When Ce on Hf's site in monoclinic HfO2 (P21/c) (with the pure elements as reservoirs) is calculated with rev-vdW-DF2 with HSE06 band edges (remark: not checked against measurements), the formation energy with Fermi level in mid gap is 1.20 eV and the most stable charge with Fermi level in mid gap is 0.00 e.
When cubic rocksalt (B1) GaN with 4.17% gadolinium substitution on the cation sublattice (no applied stress, one SQS realization with cell contents Ga46Gd2N48) is calculated with LDA (remark: not checked against measurements), the lattice constant a is 4.224 Å.
When Mg and Si co-doped wurtzite AlN (16.7% and 16.7% of cation sites, respectively) (cell relaxed to zero stress, single Al32Mg8Si8N48 SQS, lowest-energy polarization inversion path found with no imposed uniformity, 48 f.u.) is calculated with HSE06 on r2SCAN+rVV10 geometries (remark: not checked against measurements), the switching barrier is 79.9 meV per formula unit.
We ran r2SCAN ΔSCF on r2SCAN+rVV10 geometries on a surface O atom (bonded to 2 Si, and to Mo of the adsorbate; 0.5 Å below the adsorbate-free surface's top heavy atom) beside intact adsorbed MoOCl4 on dehydrated amorphous SiO2 surface exposing strained silicon atoms and bearing 1.4 free OH groups per square nanometer (at a coverage of 0.69/nm²) (remark: its lab check passed, but had no case like this; one small patch, and a learned potential made the glass; the surface is metastable, as it has a lower form; at best metastable, as a reacted form is lower) and found that its core-level O 1s binding energy (from the vacuum level of the adsorbate-free surface, calibrated to one measured line) is 537.75 eV, its core-level O 1s binding-energy shift (relative to the substrate's own line) is -0.42 eV, its initial-state part of the O 1s shift (relative to the substrate's own line) is 0.45 eV and its final-state (screening) part of the O 1s shift (relative to the substrate's own line) is -0.87 eV.
We ran HSE06 on Cu on Ga's site in wurtzite GaN (P63mc) (net spin 2 μB at charge 0 and 1 μB at charge -1) (remark: such values missed their lab check) and found that its emission width at 0 K (hole capture at charge -1) is 0.35 eV.
When Cs (Im-3m) (r2SCAN-relaxed structure) is calculated with r2SCAN + Boltzmann transport with a constant mean free path (remark: this method missed its lab check), the apparent carrier density from the size of the mean Hall coefficient at 295 K is 0.816 ×10²² cm⁻³ and the Hall mobility at 295 K per nm of mean free path is 2.44 cm²/(V s).
We ran HSE06 on r2SCAN geometries on an O atom (bonded to 3 Ga; 2.98 Å from the defect) at an O vacancy holding two H (charge +2; as one H on metal and a hydroxyl; the missing O was bonded to 2 Ga and 2 Zn; nearest metals Ga at 1.8 Å, Zn at 2.2 Å, Ga at 2.3 Å, Zn at 2.5 Å and Ga at 3.2 Å) in amorphous gallium zinc oxide with an atomic Ga:Zn ratio of 5:1 (remark: such values missed their lab check; a learned potential made the glass; the sign means little, as η is near 1) and found that its quadrupole coupling C_Q of ¹⁷O is 5.52 MHz.
We ran LAK on r2SCAN geometries on an In atom (bonded to 6 O at 2.14 to 2.47 Å) in amorphous indium zinc oxide with an atomic In:Zn ratio of 2:1 (quenched, defect-free, sample ID 2) (remark: such values missed their lab check, which had only other elements; a learned potential made the glass) and found that its quadrupole coupling C_Q of ¹¹⁵In is 184 MHz.
We ran transition-state theory on optB88-vdW//r2SCAN+rVV10 on the reaction HfCp(OMe)3 → Hf(C5H5)(OMe)2* + OMe* (HfCp(OMe)3 = (cyclopentadienyl)trimethoxohafnium) at a full inhibitor layer of butanethiol (bound by BuSH → C4H9S* + ½ H2; 5.7 per nm²) on Ru(0001) (clean surface) (1.57 nm² supercell, gas pressure 10 Pa) (remark: not checked against measurements; a structure isn't fully relaxed; from a constrained structure, not a true saddle; the final products' energy is unknown; with estimated vibrations) and found that its log10 of the net rate per site in s⁻¹, ignoring competing reactions (150 °C) is -75.2, its log10 of the net rate per site in s⁻¹, ignoring competing reactions (250 °C) is -61.9 and its log10 of the net rate per site in s⁻¹, ignoring competing reactions (350 °C) is -52.8.
We ran RPBE + defect scattering theory on arsenic on a lattice site in Nb (Im-3m) and found that its residual resistivity in the dilute limit is 5.26 μΩ cm per at.%.
We ran PBEsol (partly with r2SCAN force constants) + T-matrix and Boltzmann transport on bismuth on a lattice site in diamond cubic Si (+1 charge state, excluding phonon scattering by free carriers) (remark: the same calculation in r2SCAN missed its lab check on dopants that give free carriers; from a small supercell, whose images affect the defect strongly) and found that its threshold defect concentration (lowering the lattice thermal conductivity at 300 K by 10%) is 1.3e+18 cm⁻³ and its threshold defect concentration (lowering the lattice thermal conductivity at 300 K by 50%) is 5e+19 cm⁻³.
When MoOCl3(ads) → MoCl3(ads) + O(ads) on tetragonal MoSi2(110) (Mo/Si termination) is calculated with optB88-vdW//rev-vdW-DF2 (remark: the same calculation in rev-vdW-DF2 missed its lab check; no saddle, as the path falls straight to the products), the energy of the proposed path's top above the adsorbed reactant is 0.68 eV and the energy of the proposed path's top relative to the gas-phase reactant is -3.89 eV.
We ran r2SCAN+rVV10//rev-vdW-DF2 on the reaction Mo((CH3)3CN)(NH2)* → Mo((CH3)3CNH)(NH)* on Mo/N-terminated β-Mo2N(001) (remark: the same calculation in rev-vdW-DF2 missed its lab check; the program warned about an electronic state; a much lower path may exist) and found that its activation barrier from the adsorbed reactant is 2.75 eV.
We ran HISS on a defect pair of a gallium-on-zinc antisite and a vacancy on the oxygen sublattice in InGaZnO4 (P2/m) (cation-ordered cell, O site with 3 In + 1 Zn neighbours and average bond length 2.12 Å, M = 0 μB at charge +3, M = 1 μB at charge +2) (remark: one charge is never the lowest (negative U); the pair isn't bound at some charges) and found that its mass-weighted displacement ΔQ between the charge states (+3/+2) is 3.81 amu^½ Å and its largest displacement of an atom between the charge states (+3/+2) is 0.18 Å.
We ran DD-RSH-CAM on a hydrogen dopant on a nitrogen site in c-BN and found that its distance from the H atom to its nearest neighbour, N (charge -2) is 1.03 Å and its displacement of the H atom from the lattice site (charge -2) is 1.94 Å.
When Si2Cl6 on pristine rutile-type SnO2(110) (coverage 0.78 × 10¹⁴ cm⁻², molecular state) is calculated with r2SCAN+rVV10 (remark: at best metastable, as a reacted form is lower in r2SCAN+rVV10), the deformation energy of the surface is 0.05 eV, the deformation energy of the adsorbate is 0.07 eV, the interaction energy of the deformed adsorbate and surface is -1.16 eV and the nonlocal dispersion term of the adsorption energy is -0.52 eV.
We ran r2SCAN+rVV10 on the etch step (*Si)SiCl3 + Cl(g) → *Si• + SiCl4(g) (Cl• breaking the last Si-Si back bond; once the site has reacted with 2 Cl2) on Si0.5Ge0.5(100)-(2×1), with one Cl on each dimer atom (1.22 nm² cell) (remark: includes the strain of a crowded layer; one random arrangement of the alloy; other bonds change too; without the halogen atom's spin-orbit coupling) and found that its zero-point correction to the reaction energy (from the separated reactants to the separated products) is 0.02 eV.
We ran r2SCAN+rVV10 on (111)-oriented polar orthorhombic HfO2 (space group Pca2_1) between short-circuited molybdenum-terminated MoN(0001) electrodes (6 cation planes thick, NiAs-type MoN strained to fit the film, abrupt single-domain model, polarization counted from cubic fluorite, at the interface that the polarization points toward) (remark: not checked against measurements; the electrode is strained by up to 5.9%) and found that its distance from the film's outermost cations to the electrode's first plane is 2.76 Å, its buckling of the electrode's first plane is 0.20 Å, its Bader charge of the nearer half of the electrode is 0.71 e/nm², its mean Bader charge of the film's outermost O is -1.31 e and its greatest height of the film's O beyond its outermost cations is 1.11 Å.
When amorphous SrTiO3 is calculated with r2SCAN on r2SCAN+rVV10 cells (remark: a learned potential made the glass), the static dielectric constant is 15.32 and the electronic dielectric constant is 3.80.
When an In atom (bonded to 6 O; 3.21 Å from the defect) at interstitial H (charge +1; as a hydroxyl; nearest metals In at 2.7 Å, In at 2.8 Å, In at 2.8 Å, In at 3.0 Å and In at 3.0 Å) in amorphous indium gallium oxide with an atomic In:Ga ratio of 3:1 is calculated with LAK on r2SCAN geometries (remark: such values missed their lab check, which had only other elements; a learned potential made the glass; includes a lasting rearrangement of the glass), the quadrupole coupling C_Q of ¹¹⁵In is 232 MHz.
We ran PBEsol ΔSCF on r2SCAN+rVV10 geometries on a surface Ru atom (bonded to H, 6 Al and 4 Ru, and to C and Pt of the adsorbate; 0.2 Å above the adsorbate-free surface's top heavy atom) beside reacted Pt(MeCp)Me3 (split into C8H12Pt (on Al and Ru), CH3 (on Al and Ru) and H (on Ru)) on clean (110) surface of RuAl (at a coverage of 1.00/nm²) (remark: its lab check passed, but had no case like this; other products may be lower) and found that its core-level Ru 3d5/2 binding-energy shift (relative to the substrate's own line) is 0.55 eV.
When gaseous BMe(AsH3)⁻ (doublet, anion of: (arsine)(methyl)boron) is calculated with ωB97X-D3(BJ) (remark: the ion is at best metastable), the Hirshfeld charge on the B atom is -0.35 e, the Hirshfeld charge on the methyl ligand is -0.24 e, the Hirshfeld charge on the arsine ligand is -0.40 e, the Hirshfeld spin population on the B atom is 0.43, the Hirshfeld spin population on the methyl ligand is 0.09 and the Hirshfeld spin population on the arsine ligand is 0.47.
When non-crystalline Ti42Si8N50 (non-spin-polarized DFT) is calculated with r2SCAN (remark: not checked against measurements; a learned potential made the glass), the density is 4.37 g/cm³ and the density of states at the Fermi level is 0.34 states/(eV atom).
When the gas-phase reaction Mg(SiMe3)Cl → MgCl + SiMe3 is calculated with ωB97M(2)//PBE0-D3(BJ) (remark: not checked against measurements), the bond dissociation enthalpy at 298 K is 228.2 kJ/mol.
We ran HSE06 on r2SCAN geometries on an O atom (bonded to 2 In and 1 Zn at 1.95 to 2.06 Å) in amorphous oxide with a metal composition of In:Ga:Zn = 4:2:3 (quenched, defect-free, sample ID 3) (remark: such values missed their lab check; a learned potential made the glass) and found that its quadrupole coupling C_Q of ¹⁷O is 5.50 MHz.
When the reaction SiH* → H* + Si* on Si-terminated C54-TiSi2(111) is calculated with harmonic transition-state theory on optB88-vdW//rev-vdW-DF2 (remark: the same calculation in rev-vdW-DF2 missed its lab check on barriers; the surface itself rearranges), the log10 of the backward rate constant in s⁻¹ (300 °C, per site at unit coverages) is 9.5.
When the He–Cd pair (neutral atoms, isolated) (lowest-lying state found, central collision (b = 0), energy in the centre-of-mass frame) is calculated with scalar-relativistic LDA (remark: not checked against measurements), the distance of closest approach (at 1 eV) is 1.857 Å, the distance of closest approach (at 3 eV) is 1.511 Å, the distance of closest approach (at 10 eV) is 1.181 Å, the distance of closest approach (at 30 eV) is 0.915 Å, the distance of closest approach (at 100 eV) is 0.646 Å and the distance of closest approach (at 300 eV) is 0.448 Å.
When the gas-phase reaction PtI3 → PtI2 + I is calculated with ωB97M-V//PBE0-D3(BJ) (remark: not checked against measurements; unsure, as CCSD(T) disagrees; spin-orbit coupling is treated only roughly), the bond dissociation enthalpy at 298 K is 110.1 kJ/mol, the Gibbs energy of reaction at 298 K and 1 bar is 81 kJ/mol, the Gibbs energy of reaction at 500 K and 1 bar is 61 kJ/mol and the Gibbs energy of reaction at 700 K and 1 bar is 40 kJ/mol.
We ran RPBE ΔSCF on r2SCAN+rVV10 geometries on an O atom (in Cl2MoO; bonded to Mo, and to W of the surface) of the adsorbed product of the step MoO2Cl2 → MoOCl2* + O* on bare W(110) (coverage 0.88 per nm²) (remark: not checked against measurements; the product may have lower forms) and found that its core-level O 1s binding-energy shift (relative to O bonded to Mo in gaseous MoO2Cl2, after adding the adsorbate-free surface's work function) is -3.51 eV.
When the reaction Al* + Hacac(g) → Al(acac)* + H* (on O) at a top Al atom (originally bonded to 3 O) on bare α-Al2O3(0001) (1.37 nm² cell) is calculated with HSE06-D3(BJ)//r2SCAN+rVV10 (remark: not checked against measurements), the reaction energy of the ligand's uptake is -3.12 eV.
We ran CCSD(T)//ωB97X-D3(BJ) on electron attachment to an isolated Ge(NH2)4 molecule with dissociation into neutral Ge(NH2)3 and the NH2⁻ anion (remark: not checked against measurements) and found that its thermochemical threshold energy at 0 K is 3.14 eV.
We ran r2SCAN+rVV10 on initially bare β-Si3N4(10-10), after replacing 3.0 N per nm² by 3 F each (1.32 nm² cell) (remark: a rebuilt layer, which a real surface needn't reach) and found that its mean Bader charge (added F bonded to 1 Si) is -0.86 e and its mean F-Si bond length (added F bonded to 1 Si) is 1.577 Å.